Relaxed structures from a DFT study of Ta(NMe2)5 adsorbed on fluorinated anatase TiO2(101), with 5.2 terminal F and 5.2 bridging F per nm²

They can include metastable forms and reference structures, such as a clean host or a free molecule. Learned potentials proposed many of the starting structures, and made any amorphous part.

A slab (C10F24H30N5O84TaTi48), relaxed in r2SCAN+rVV10 with the first 42 atoms held:
202
Lattice="11.3252 0 0 0 10.2475 0 0 0 39" pbc="T T F"
F 3.767 3.546 5.002
F 7.538 3.544 5.002
F 11.314 3.545 5
F 1.879 8.669 5.002
F 5.65 8.667 5.001
F 9.429 8.669 5.001
F 3.764 1.224 6.089
F 7.542 1.224 6.09
F 11.317 1.224 6.089
F 1.877 6.347 6.089
F 5.652 6.347 6.089
F 9.429 6.348 6.089
Ti 3.766 3.128 6.697
Ti 7.542 3.128 6.697
Ti 11.317 3.127 6.695
Ti 1.878 8.25 6.697
Ti 5.652 8.25 6.696
Ti 9.428 8.251 6.696
O 1.878 3.411 6.979
O 5.653 3.412 6.982
O 9.428 3.411 6.98
O 3.765 8.535 6.982
O 7.541 8.535 6.98
O 11.316 8.536 6.98
O 3.765 4.921 7.495
O 7.541 4.921 7.494
O 11.316 4.92 7.494
O 1.878 10.044 7.495
O 5.653 10.044 7.493
O 9.428 10.045 7.494
Ti 3.766 0.142 7.724
Ti 7.541 0.141 7.724
Ti 11.317 0.142 7.724
Ti 1.879 5.265 7.725
Ti 5.654 5.265 7.725
Ti 9.43 5.266 7.725
O 3.767 1.957 8.402
O 7.542 1.957 8.403
O 11.316 1.958 8.403
O 1.879 7.081 8.402
O 5.655 7.081 8.403
O 9.43 7.081 8.403
O 1.878 4.924 9.571
O 5.653 4.924 9.572
O 9.428 4.924 9.572
O 3.767 10.048 9.571
O 7.541 10.047 9.572
O 11.316 10.048 9.571
Ti 3.766 1.678 10.265
Ti 7.541 1.678 10.265
Ti 11.316 1.678 10.265
Ti 1.879 6.802 10.265
Ti 5.655 6.802 10.266
Ti 9.429 6.801 10.266
O 1.879 2.024 10.463
O 5.654 2.024 10.464
O 9.428 2.023 10.465
O 3.767 7.147 10.464
O 7.542 7.148 10.464
O 11.316 7.148 10.464
O 3.766 3.507 11.04
O 7.541 3.506 11.041
O 11.316 3.506 11.04
O 1.879 8.63 11.038
O 5.655 8.63 11.038
O 9.429 8.63 11.041
Ti 1.878 3.858 11.212
Ti 5.653 3.859 11.213
Ti 9.428 3.856 11.215
Ti 3.767 8.981 11.214
Ti 7.542 8.982 11.214
Ti 11.317 8.982 11.214
O 3.766 0.591 11.91
O 7.54 0.59 11.911
O 11.316 0.591 11.91
O 1.878 5.714 11.909
O 5.658 5.714 11.911
O 9.43 5.713 11.912
O 1.876 3.555 13.104
O 5.653 3.556 13.107
O 9.428 3.553 13.108
O 3.768 8.678 13.102
O 7.54 8.68 13.108
O 11.317 8.68 13.107
Ti 3.766 0.288 13.772
Ti 7.54 0.29 13.773
Ti 11.315 0.29 13.773
Ti 1.88 5.415 13.773
Ti 5.657 5.415 13.775
Ti 9.43 5.411 13.773
O 1.878 0.645 13.972
O 5.653 0.644 13.974
O 9.428 0.645 13.97
O 3.769 5.766 13.969
O 7.544 5.769 13.976
O 11.316 5.766 13.977
O 3.766 2.119 14.566
O 7.541 2.12 14.56
O 11.313 2.121 14.562
O 1.879 7.244 14.558
O 5.657 7.245 14.562
O 9.43 7.244 14.562
Ti 1.877 2.468 14.729
Ti 5.653 2.47 14.731
Ti 9.427 2.463 14.738
Ti 3.768 7.587 14.734
Ti 7.545 7.592 14.736
Ti 11.317 7.59 14.735
O 9.426 4.345 15.44
O 1.888 4.355 15.435
O 5.662 4.355 15.441
O 3.763 9.469 15.43
O 7.552 9.48 15.442
O 11.307 9.479 15.441
O 1.859 2.201 16.623
O 5.666 2.2 16.625
O 9.422 2.186 16.642
O 3.768 7.315 16.624
O 7.544 7.326 16.634
O 11.315 7.323 16.628
Ti 1.885 4.042 17.256
Ti 5.657 4.04 17.263
Ti 9.432 4.043 17.259
Ti 3.763 9.152 17.25
Ti 7.54 9.162 17.261
Ti 11.315 9.159 17.258
O 3.772 4.383 17.512
O 7.546 4.372 17.538
O 11.323 4.38 17.51
O 1.874 9.498 17.503
O 5.654 9.501 17.499
O 9.428 9.512 17.533
O 3.76 0.767 17.981
O 9.432 5.886 18.035
O 7.536 0.757 18.092
O 11.316 0.754 18.083
O 1.882 5.885 18.054
O 5.661 5.886 18.056
Ti 1.887 1.051 18.28
Ti 5.639 1.05 18.278
Ti 9.428 1.057 18.311
Ti 3.772 6.174 18.317
Ti 7.546 6.178 18.308
Ti 11.323 6.169 18.304
F 5.641 2.945 18.924
F 1.902 2.954 18.916
F 9.468 2.966 18.925
F 0.004 8.072 18.921
F 3.769 8.079 18.923
F 7.544 8.085 18.928
F 1.948 0.647 20.008
F 5.525 0.618 19.997
F 3.77 5.763 20.031
F 7.574 5.806 20.039
F 11.29 5.766 20.029
F 9.422 0.701 20.077
H 7.832 3.414 20.602
H 7.294 1.755 20.945
H 0.756 2.565 20.946
H 10.417 3.16 21.125
H 0.011 9.927 21.105
H 10.689 8.277 21.213
H 6.747 9.267 21.159
C 7.456 2.738 21.376
H 8.423 8.778 21.467
C 0.01 2.93 21.657
H 6.481 3.138 21.694
C 11.16 9.092 21.778
C 7.482 9.051 21.94
H 0.407 3.865 22.078
H 0.812 8.71 22.114
H 9.043 4.648 22.267
H 5.711 0.685 22.462
H 1.655 1.018 22.516
N 8.367 2.659 22.494
H 7.109 8.179 22.498
N 11.099 1.959 22.706
N 7.653 10.188 22.82
N 10.354 9.489 22.904
C 8.63 3.979 23.034
Ta 9.353 1.02 23.175
C 6.365 0.413 23.298
C 1.036 1.513 23.274
H 9.553 7.569 23.278
H 7.696 4.438 23.39
H 1.604 2.376 23.645
C 10.107 8.371 23.787
H 6.484 1.286 23.942
H 9.335 3.936 23.865
H 5.857 9.868 23.865
H 0.871 0.816 24.096
H 11.059 7.937 24.126
H 9.535 8.674 24.663
N 9.341 1.23 25.137
H 10.842 2.701 25.209
H 7.828 10.053 25.48
C 10.163 2.173 25.876
C 8.444 0.516 26.03
H 9.539 2.914 26.393
H 7.779 1.212 26.559
H 10.76 1.653 26.637
H 9.014 10.21 26.789

A slab (C10F24H30N5O84TaTi48), relaxed in r2SCAN+rVV10 with the first 42 atoms held:
202
Lattice="11.3252 0 0 0 10.2475 0 0 0 39" pbc="T T F"
F 3.767 3.546 5.002
F 7.538 3.544 5.002
F 11.314 3.545 5
F 1.879 8.669 5.002
F 5.65 8.667 5.001
F 9.429 8.669 5.001
F 3.764 1.224 6.089
F 7.542 1.224 6.09
F 11.317 1.224 6.089
F 1.877 6.347 6.089
F 5.652 6.347 6.089
F 9.429 6.348 6.089
Ti 3.766 3.128 6.697
Ti 7.542 3.128 6.697
Ti 11.317 3.127 6.695
Ti 1.878 8.25 6.697
Ti 5.652 8.25 6.696
Ti 9.428 8.251 6.696
O 1.878 3.411 6.979
O 5.653 3.412 6.982
O 9.428 3.411 6.98
O 3.765 8.535 6.982
O 7.541 8.535 6.98
O 11.316 8.536 6.98
O 3.765 4.921 7.495
O 7.541 4.921 7.494
O 11.316 4.92 7.494
O 1.878 10.044 7.495
O 5.653 10.044 7.493
O 9.428 10.045 7.494
Ti 3.766 0.142 7.724
Ti 7.541 0.141 7.724
Ti 11.317 0.142 7.724
Ti 1.879 5.265 7.725
Ti 5.654 5.265 7.725
Ti 9.43 5.266 7.725
O 3.767 1.957 8.402
O 7.542 1.957 8.403
O 11.316 1.958 8.403
O 1.879 7.081 8.402
O 5.655 7.081 8.403
O 9.43 7.081 8.403
O 1.878 4.924 9.571
O 5.654 4.924 9.573
O 9.429 4.924 9.572
O 3.767 10.048 9.572
O 7.54 10.047 9.572
O 11.316 10.049 9.571
Ti 3.766 1.678 10.265
Ti 7.542 1.678 10.265
Ti 11.316 1.678 10.265
Ti 1.879 6.803 10.265
Ti 5.654 6.801 10.265
Ti 9.428 6.802 10.266
O 1.879 2.025 10.463
O 5.654 2.024 10.464
O 9.429 2.025 10.464
O 3.767 7.148 10.464
O 7.54 7.148 10.464
O 11.316 7.147 10.464
O 3.767 3.506 11.039
O 7.542 3.506 11.041
O 11.316 3.507 11.041
O 1.879 8.63 11.039
O 5.654 8.63 11.042
O 9.428 8.63 11.038
Ti 1.879 3.858 11.212
Ti 5.654 3.856 11.215
Ti 9.429 3.859 11.213
Ti 3.766 8.982 11.214
Ti 7.541 8.982 11.214
Ti 11.316 8.982 11.214
O 3.767 0.591 11.91
O 7.542 0.59 11.911
O 11.317 0.591 11.91
O 1.88 5.715 11.909
O 5.653 5.713 11.912
O 9.425 5.715 11.911
O 1.881 3.556 13.104
O 5.655 3.554 13.108
O 9.429 3.557 13.108
O 3.765 8.681 13.107
O 7.542 8.68 13.109
O 11.314 8.679 13.102
Ti 3.768 0.291 13.773
Ti 7.542 0.291 13.773
Ti 11.317 0.289 13.772
Ti 1.877 5.416 13.773
Ti 5.653 5.412 13.773
Ti 9.426 5.416 13.775
O 1.88 0.646 13.972
O 5.654 0.646 13.97
O 9.429 0.645 13.975
O 3.767 5.767 13.977
O 7.538 5.77 13.976
O 11.314 5.767 13.969
O 3.769 2.122 14.562
O 7.541 2.121 14.561
O 11.317 2.12 14.566
O 1.879 7.245 14.559
O 5.653 7.245 14.563
O 9.426 7.246 14.562
Ti 1.88 2.469 14.729
Ti 5.655 2.464 14.738
Ti 9.429 2.47 14.731
Ti 3.766 7.591 14.735
Ti 7.538 7.593 14.737
Ti 11.314 7.588 14.734
O 5.657 4.346 15.44
O 1.869 4.356 15.435
O 9.421 4.356 15.441
O 3.775 9.481 15.441
O 7.531 9.482 15.442
O 11.32 9.47 15.43
O 1.898 2.202 16.623
O 5.66 2.188 16.642
O 9.416 2.201 16.626
O 3.767 7.324 16.628
O 7.539 7.327 16.634
O 11.315 7.316 16.624
Ti 1.872 4.044 17.255
Ti 5.651 4.044 17.259
Ti 9.425 4.041 17.263
Ti 3.768 9.161 17.259
Ti 7.543 9.164 17.261
Ti 11.32 9.153 17.25
O 3.76 4.382 17.51
O 7.537 4.373 17.539
O 11.31 4.385 17.512
O 1.883 9.5 17.504
O 5.655 9.514 17.533
O 9.428 9.502 17.499
O 11.322 0.768 17.98
O 5.651 5.887 18.036
O 3.767 0.756 18.083
O 7.546 0.758 18.092
O 1.876 5.887 18.054
O 9.421 5.887 18.056
Ti 1.87 1.053 18.279
Ti 5.654 1.059 18.311
Ti 9.444 1.051 18.279
Ti 3.76 6.171 18.304
Ti 7.537 6.18 18.309
Ti 11.31 6.175 18.317
F 9.443 2.946 18.925
F 1.854 2.957 18.915
F 5.616 2.968 18.924
F 3.755 8.074 18.922
F 7.539 8.086 18.928
F 11.313 8.08 18.923
F 9.556 0.616 19.997
F 1.807 0.652 20.008
F 3.793 5.769 20.029
F 7.508 5.808 20.04
F 11.313 5.764 20.031
F 5.66 0.704 20.077
H 7.259 3.414 20.595
H 7.79 1.754 20.945
H 3.009 2.578 20.934
H 4.67 3.18 21.121
H 3.736 9.949 21.108
H 4.358 8.29 21.229
H 8.319 9.264 21.164
C 7.633 2.74 21.372
H 6.639 8.787 21.471
C 3.749 2.949 21.648
H 8.608 3.138 21.689
C 3.901 9.117 21.787
C 7.581 9.054 21.945
H 3.346 3.884 22.063
H 2.919 8.754 22.129
H 6.053 4.661 22.253
H 9.366 0.675 22.465
H 2.097 1.05 22.517
N 6.719 2.671 22.49
H 7.948 8.181 22.505
N 3.983 1.984 22.703
N 7.417 10.194 22.822
N 4.715 9.512 22.909
C 6.463 3.995 23.023
Ta 5.725 1.041 23.175
C 8.707 0.412 23.301
C 2.719 1.546 23.273
H 5.497 7.586 23.289
H 7.398 4.451 23.377
H 2.154 2.412 23.642
C 4.954 8.397 23.796
H 8.594 1.288 23.941
H 5.757 3.959 23.854
H 9.208 9.866 23.873
H 2.881 0.85 24.097
H 4.001 7.975 24.144
H 5.536 8.699 24.667
N 5.734 1.258 25.136
H 4.242 2.738 25.198
H 7.24 10.076 25.487
C 4.919 2.212 25.868
C 6.628 0.545 26.032
H 5.548 2.952 26.38
H 7.298 1.242 26.556
H 4.32 1.7 26.634
H 6.056 0 26.795

A slab (C10F24H30N5O84TaTi48), relaxed in r2SCAN+rVV10 with the first 42 atoms held:
202
Lattice="11.3252 0 0 0 10.2475 0 0 0 39" pbc="T T F"
F 3.767 3.546 5.002
F 7.538 3.544 5.002
F 11.314 3.545 5
F 1.879 8.669 5.002
F 5.65 8.667 5.001
F 9.429 8.669 5.001
F 3.764 1.224 6.089
F 7.542 1.224 6.09
F 11.317 1.224 6.089
F 1.877 6.347 6.089
F 5.652 6.347 6.089
F 9.429 6.348 6.089
Ti 3.766 3.128 6.697
Ti 7.542 3.128 6.697
Ti 11.317 3.127 6.695
Ti 1.878 8.25 6.697
Ti 5.652 8.25 6.696
Ti 9.428 8.251 6.696
O 1.878 3.411 6.979
O 5.653 3.412 6.982
O 9.428 3.411 6.98
O 3.765 8.535 6.982
O 7.541 8.535 6.98
O 11.316 8.536 6.98
O 3.765 4.921 7.495
O 7.541 4.921 7.494
O 11.316 4.92 7.494
O 1.878 10.044 7.495
O 5.653 10.044 7.493
O 9.428 10.045 7.494
Ti 3.766 0.142 7.724
Ti 7.541 0.141 7.724
Ti 11.317 0.142 7.724
Ti 1.879 5.265 7.725
Ti 5.654 5.265 7.725
Ti 9.43 5.266 7.725
O 3.767 1.957 8.402
O 7.542 1.957 8.403
O 11.316 1.958 8.403
O 1.879 7.081 8.402
O 5.655 7.081 8.403
O 9.43 7.081 8.403
O 1.878 4.924 9.571
O 5.653 4.924 9.572
O 9.428 4.924 9.572
O 3.766 10.048 9.571
O 7.541 10.047 9.571
O 11.315 10.048 9.572
Ti 3.765 1.677 10.265
Ti 7.54 1.678 10.265
Ti 11.316 1.677 10.265
Ti 1.878 6.802 10.266
Ti 5.653 6.802 10.266
Ti 9.429 6.801 10.266
O 1.878 2.024 10.463
O 5.653 2.024 10.464
O 9.428 2.023 10.465
O 3.766 7.147 10.464
O 7.541 7.147 10.464
O 11.316 7.148 10.464
O 3.765 3.506 11.04
O 7.54 3.506 11.039
O 11.316 3.506 11.04
O 1.878 8.63 11.038
O 5.653 8.63 11.039
O 9.428 8.63 11.04
Ti 1.878 3.858 11.213
Ti 5.653 3.858 11.213
Ti 9.428 3.856 11.215
Ti 3.766 8.981 11.215
Ti 7.541 8.981 11.214
Ti 11.316 8.982 11.215
O 3.765 0.591 11.911
O 7.539 0.591 11.91
O 11.316 0.59 11.911
O 1.876 5.714 11.91
O 5.655 5.714 11.911
O 9.429 5.713 11.911
O 1.877 3.556 13.105
O 5.653 3.555 13.106
O 9.427 3.554 13.106
O 3.765 8.678 13.103
O 7.539 8.68 13.106
O 11.316 8.679 13.108
Ti 3.764 0.288 13.773
Ti 7.539 0.291 13.772
Ti 11.314 0.288 13.774
Ti 1.877 5.415 13.773
Ti 5.653 5.415 13.774
Ti 9.429 5.412 13.772
O 1.877 0.643 13.974
O 5.652 0.644 13.974
O 9.427 0.644 13.971
O 3.765 5.766 13.97
O 7.542 5.767 13.975
O 11.314 5.767 13.975
O 3.764 2.12 14.564
O 7.54 2.121 14.561
O 11.313 2.12 14.559
O 1.876 7.244 14.56
O 5.653 7.245 14.558
O 9.428 7.244 14.561
Ti 1.876 2.468 14.731
Ti 5.651 2.469 14.73
Ti 9.427 2.463 14.737
Ti 3.765 7.587 14.737
Ti 7.542 7.59 14.733
Ti 11.315 7.59 14.739
O 9.43 4.347 15.438
O 1.878 4.355 15.438
O 5.652 4.354 15.438
O 3.764 9.47 15.433
O 7.547 9.48 15.439
O 11.307 9.477 15.442
O 1.864 2.199 16.623
O 5.659 2.199 16.626
O 9.426 2.189 16.636
O 3.765 7.315 16.626
O 7.539 7.323 16.626
O 11.315 7.321 16.632
Ti 1.88 4.04 17.258
Ti 5.652 4.041 17.261
Ti 9.428 4.042 17.257
Ti 3.764 9.152 17.254
Ti 7.538 9.161 17.256
Ti 11.312 9.158 17.262
O 3.767 4.382 17.513
O 7.539 4.379 17.515
O 11.317 4.371 17.527
O 1.873 9.494 17.509
O 5.654 9.501 17.505
O 9.425 9.509 17.529
O 3.761 0.763 17.996
O 9.429 5.885 18.032
O 7.536 0.754 18.084
O 11.315 0.759 18.063
O 1.875 5.884 18.055
O 5.655 5.885 18.055
Ti 1.885 1.047 18.281
Ti 5.644 1.054 18.282
Ti 9.428 1.056 18.308
Ti 3.766 6.172 18.319
Ti 7.541 6.172 18.301
Ti 11.316 6.17 18.312
F 1.909 2.95 18.916
F 5.658 2.952 18.924
F 9.403 2.966 18.923
F 3.769 8.077 18.925
F 7.542 8.073 18.916
F 11.31 8.074 18.931
F 1.922 0.643 20.009
F 5.55 0.637 20.007
F 3.765 5.76 20.032
F 7.572 5.788 20.03
F 11.284 5.767 20.036
F 9.448 0.694 20.061
H 0.55 2.569 20.779
H 7.76 3.424 20.883
H 6.929 9.287 20.921
H 10.226 3.112 21.122
H 8.625 8.891 21.237
H 7 1.885 21.317
H 10.893 8.283 21.424
H 0.375 9.853 21.531
C 11.189 2.891 21.569
C 7.34 2.838 21.71
C 7.66 9.067 21.704
H 0.282 3.817 21.987
H 6.475 3.404 22.085
C 0.017 9.01 22.116
H 7.325 8.14 22.192
H 1.792 1.383 22.389
H 5.652 0.252 22.473
H 9.108 4.59 22.49
N 11.075 1.865 22.586
H 0.873 8.503 22.584
N 7.722 10.159 22.646
N 8.327 2.638 22.755
N 10.383 9.437 23.114
C 6.425 0.148 23.245
Ta 9.371 0.976 23.246
C 1.051 1.592 23.169
H 9.463 7.53 23.189
C 8.751 3.926 23.286
H 1.409 2.464 23.734
H 1.006 0.738 23.845
H 7.905 4.431 23.772
H 6.432 1.053 23.852
C 9.895 8.288 23.855
H 6.133 9.548 23.884
H 9.551 3.808 24.02
H 10.723 7.805 24.394
H 9.133 8.58 24.581
N 9.318 1.138 25.222
H 7.597 2.343 25.299
H 11.055 0.003 25.558
C 8.313 1.873 25.971
C 10.314 0.571 26.115
H 8.782 2.657 26.58
H 7.771 1.205 26.653
H 10.825 1.362 26.68
H 9.84 10.146 26.843

A slab (C10F24H30N5O84TaTi48), relaxed in r2SCAN+rVV10 with the first 42 atoms held:
202
Lattice="11.3252 0 0 0 10.2475 0 0 0 39" pbc="T T F"
F 3.767 3.546 5.002
F 7.538 3.544 5.002
F 11.314 3.545 5
F 1.879 8.669 5.002
F 5.65 8.667 5.001
F 9.429 8.669 5.001
F 3.764 1.224 6.089
F 7.542 1.224 6.09
F 11.317 1.224 6.089
F 1.877 6.347 6.089
F 5.652 6.347 6.089
F 9.429 6.348 6.089
Ti 3.766 3.128 6.697
Ti 7.542 3.128 6.697
Ti 11.317 3.127 6.695
Ti 1.878 8.25 6.697
Ti 5.652 8.25 6.696
Ti 9.428 8.251 6.696
O 1.878 3.411 6.979
O 5.653 3.412 6.982
O 9.428 3.411 6.98
O 3.765 8.535 6.982
O 7.541 8.535 6.98
O 11.316 8.536 6.98
O 3.765 4.921 7.495
O 7.541 4.921 7.494
O 11.316 4.92 7.494
O 1.878 10.044 7.495
O 5.653 10.044 7.493
O 9.428 10.045 7.494
Ti 3.766 0.142 7.724
Ti 7.541 0.141 7.724
Ti 11.317 0.142 7.724
Ti 1.879 5.265 7.725
Ti 5.654 5.265 7.725
Ti 9.43 5.266 7.725
O 3.767 1.957 8.402
O 7.542 1.957 8.403
O 11.316 1.958 8.403
O 1.879 7.081 8.402
O 5.655 7.081 8.403
O 9.43 7.081 8.403
O 1.876 4.924 9.571
O 5.652 4.924 9.572
O 9.427 4.924 9.572
O 3.765 10.048 9.572
O 7.538 10.047 9.572
O 11.314 10.048 9.571
Ti 3.764 1.677 10.265
Ti 7.539 1.678 10.265
Ti 11.313 1.677 10.265
Ti 1.876 6.803 10.265
Ti 5.651 6.801 10.265
Ti 9.426 6.802 10.266
O 1.876 2.024 10.463
O 5.651 2.023 10.464
O 9.426 2.024 10.464
O 3.764 7.148 10.464
O 7.539 7.147 10.464
O 11.314 7.147 10.464
O 3.764 3.506 11.039
O 7.539 3.506 11.039
O 11.313 3.506 11.04
O 1.876 8.63 11.038
O 5.651 8.63 11.041
O 9.426 8.63 11.039
Ti 1.876 3.858 11.212
Ti 5.651 3.856 11.214
Ti 9.426 3.858 11.214
Ti 3.764 8.982 11.215
Ti 7.538 8.982 11.214
Ti 11.314 8.981 11.215
O 3.762 0.59 11.911
O 7.538 0.591 11.91
O 11.312 0.591 11.911
O 1.876 5.715 11.909
O 5.65 5.713 11.911
O 9.423 5.714 11.911
O 1.874 3.556 13.104
O 5.65 3.554 13.106
O 9.423 3.555 13.106
O 3.761 8.679 13.107
O 7.538 8.68 13.107
O 11.312 8.678 13.104
Ti 3.761 0.288 13.774
Ti 7.535 0.29 13.772
Ti 11.31 0.288 13.773
Ti 1.873 5.416 13.773
Ti 5.647 5.412 13.772
Ti 9.423 5.414 13.775
O 1.873 0.643 13.974
O 5.648 0.644 13.971
O 9.422 0.644 13.974
O 3.761 5.768 13.975
O 7.534 5.767 13.975
O 11.31 5.766 13.97
O 3.761 2.12 14.558
O 7.534 2.121 14.561
O 11.31 2.12 14.563
O 1.873 7.245 14.561
O 5.647 7.244 14.561
O 9.422 7.244 14.559
Ti 1.873 2.468 14.729
Ti 5.647 2.464 14.736
Ti 9.423 2.468 14.733
Ti 3.761 7.591 14.739
Ti 7.534 7.59 14.734
Ti 11.31 7.588 14.737
O 5.644 4.347 15.437
O 1.871 4.355 15.436
O 9.421 4.353 15.439
O 3.766 9.477 15.441
O 7.525 9.48 15.44
O 11.307 9.47 15.434
O 1.881 2.2 16.62
O 5.645 2.19 16.636
O 9.411 2.198 16.628
O 3.759 7.322 16.632
O 7.535 7.323 16.627
O 11.306 7.315 16.626
Ti 1.866 4.043 17.256
Ti 5.644 4.043 17.257
Ti 9.421 4.039 17.261
Ti 3.758 9.158 17.262
Ti 7.531 9.16 17.257
Ti 11.304 9.152 17.255
O 3.755 4.371 17.527
O 7.533 4.38 17.514
O 11.305 4.383 17.511
O 1.87 9.495 17.507
O 5.645 9.508 17.531
O 9.415 9.5 17.508
O 11.306 0.763 18
O 5.643 5.886 18.032
O 3.754 0.761 18.057
O 7.532 0.753 18.087
O 1.872 5.885 18.053
O 9.417 5.884 18.058
Ti 1.859 1.048 18.274
Ti 5.64 1.057 18.307
Ti 9.424 1.053 18.289
Ti 3.756 6.17 18.311
Ti 7.532 6.171 18.303
Ti 11.306 6.172 18.319
F 1.829 2.952 18.911
F 5.671 2.967 18.922
F 9.414 2.95 18.927
F 3.759 8.076 18.931
F 7.529 8.072 18.918
F 11.302 8.076 18.926
F 1.822 0.648 20.003
F 9.504 0.633 20.014
F 3.788 5.771 20.035
F 7.499 5.782 20.031
F 11.311 5.76 20.032
F 5.604 0.7 20.06
H 3.134 2.612 20.751
H 7.274 3.411 20.918
H 8.031 9.291 20.934
H 4.796 3.109 21.104
H 6.336 8.881 21.246
H 8.003 1.859 21.356
H 4.048 8.274 21.437
C 3.825 2.911 21.545
H 3.259 9.854 21.52
C 7.67 2.814 21.75
C 7.301 9.057 21.716
H 3.429 3.845 21.967
H 8.535 3.365 22.145
C 3.603 9.014 22.117
H 7.641 8.126 22.193
H 1.857 1.439 22.332
H 9.307 0.221 22.523
H 5.907 4.586 22.491
N 3.906 1.877 22.555
H 2.738 8.522 22.585
N 7.234 10.138 22.669
N 6.659 2.624 22.775
C 2.593 1.627 23.123
N 4.56 9.441 23.118
Ta 5.588 0.972 23.246
H 5.473 7.533 23.216
C 8.525 0.113 23.286
C 6.239 3.918 23.295
H 2.248 2.503 23.69
H 2.612 0.768 23.792
H 7.08 4.413 23.8
H 8.516 1.011 23.903
C 5.032 8.294 23.872
H 8.805 9.504 23.917
H 5.421 3.809 24.011
H 4.194 7.816 24.399
H 5.782 8.587 24.609
N 5.602 1.145 25.223
H 7.339 2.322 25.332
H 3.84 0.039 25.525
C 6.6 1.871 25.989
C 4.575 0.603 26.096
H 4.061 1.408 26.638
H 6.129 2.668 26.579
H 7.112 1.2 26.691
H 5.019 10.18 26.843
